With DFT (LDA), we obtain for cubic Sr<sub>2</sub>Au<sub>6</sub>In (Fm-3m) (remark: doubtful: it includes the strain energy of another functional's geometry) an energy of formation of -0.46 eV/atom.